First-principles data

formula, space group, system, functional, remark, calculated min. direct gap [eV]
HfSe3, Cmcm, "+1% biaxial strain in the (010) plane, other dimensions held", rev-vdW-DF2, doubtful: the gap is so narrow that the bands may be crossed or inverted, 0.409
Ruddlesden–Popper Li₂SrNb₂O₇, I4/mmm, -, B3LYP, -, 3.793